First-principles data

At the r²SCAN+U level, the neutral point defect V_O in KFeO2 in Immm, orthorhombic shows a vacancy-induced change in total magnetic moment of 0.00 μB.
According to r2SCAN, Pr2CoAl4Si2 in I4/mmm, tetragonal (remark: 4f levels left out) has a computed energy band gap of 0.00 eV.